{"formula": "SnGe₂Se₂Te (1 1 0)", "sg": "Cmc2₁", "case": "17.1 Å film", "xc": "DFT (PBEsol)", "CBM depth below vacuum [eV]": 3.76}
{"formula": "LaAlWO₆ (112̄0)", "sg": "P312", "case": "10.1 Å film", "xc": "DFT (PBEsol)", "CBM depth below vacuum [eV]": 4.30}
{"formula": "La₅PSb₄ (1 0 0)", "sg": "I4/mmm", "case": "9.0 Å film", "xc": "HSEsol", "CBM depth below vacuum [eV]": 3.53}
{"formula": "Ge3SSeTe", "sg": "Cm", "case": "(010) surface, 5.9 Å film", "xc": "r2SCAN+rVV10", "CBM depth below vacuum [eV]": 4.22}
{"formula": "Fr₂TeS₂ (1 1 0)", "sg": "Cmc2₁", "case": "19.2 Å film", "xc": "DFT (PBEsol)", "CBM depth below vacuum [eV]": 2.35}
{"formula": "Li2SrSe2", "sg": "P-3m1", "case": "(11-20) surface, 8.6 Å film", "xc": "TPSS", "CBM depth below vacuum [eV]": 1.86}
{"formula": "arsenic", "sg": "P3̄m1", "case": "2D sheet, 4 layers", "xc": "OFR2", "CBM depth below vacuum [eV]": 4.26}
{"formula": "Ba3SiO", "sg": "Pnma", "case": "(001) surface, 7.4 Å film", "xc": "SG4", "CBM depth below vacuum [eV]": 1.37}
{"formula": "SnGe2", "sg": "C2/m", "case": "(001) surface, 8.2 Å film, hydrogen-capped", "xc": "r2SCAN+rVV10", "CBM depth below vacuum [eV]": 3.75}
{"formula": "Nb₂Te₃ (1 1 0)", "sg": "P2₁/m", "case": "9.5 Å film", "xc": "DFT (r2SCAN)", "CBM depth below vacuum [eV]": 3.64}
{"formula": "In₄P₃Sb", "case": "film with its surfaces parallel to the (112̄0) planes, about 11 Å thick ({110} on the underlying cubic axes)", "xc": "HSE12s", "CBM depth below vacuum [eV]": 4.01}
{"formula": "KSnH (0 1 0)", "sg": "P2₁/m", "case": "6.9 Å film", "xc": "HLE16", "CBM depth below vacuum [eV]": 1.58}
{"formula": "CaAlAsO (112̄0)", "sg": "P6₃mc", "case": "9.7 Å film", "xc": "DFT (PBEsol)", "CBM depth below vacuum [eV]": 2.58}
{"formula": "In3GaPSb3", "sg": "Cm", "case": "(010) surface, 8.8 Å film", "xc": "DFT (r2SCAN)", "CBM depth below vacuum [eV]": 3.79}
{"formula": "elemental silicon (0 1 0)", "sg": "P2₁/m", "case": "3.8 Å film, hydrogen-capped", "xc": "DFT (r2SCAN)", "CBM depth below vacuum [eV]": 2.53}
{"formula": "tetragonal zircon BiVO4", "sg": "I41/amd", "case": "(100) surface, 3.7 Å film", "xc": "DFT (PBEsol)", "CBM depth below vacuum [eV]": 4.17}